First-principles data

Calculations on a Mg substitutional on Zn (Mg$_{\mathrm{Zn}}$) (next to 4 Se) in HgZn$_{3}$Se$_{2}$Te$_{2}$ [P3m1] (substituted fraction x = 1/12) with DFT (LDA) (remark: doubtful: it includes the strain energy of another functional's geometry) yield a substitution energy of -1.10 eV.

Calculations on RuPt [P4/nmm] with DFT-PBEsol yield a density of states within about 0.2 eV of the Fermi level of 0.862 states/eV per atom and a mean Fermi velocity of 5.276 10⁵ m/s.